crystal; symmetry; system; theory; result
α-TeVO4; P21/c; +0.5% biaxial strain in the (100) plane; r²SCAN; "distance from vanadium to the furthest atom in its first coordination sphere 2.080 Å; ε_zz (z normal to the (100) plane) -0.365 %"
Hf2 Si4 Ta1 V1; Pmmm; at 6 gigapascals; r²SCAN; "distance from vanadium to the furthest atom in its first coordination sphere 2.508 Å; change in cell volume -3.776 %"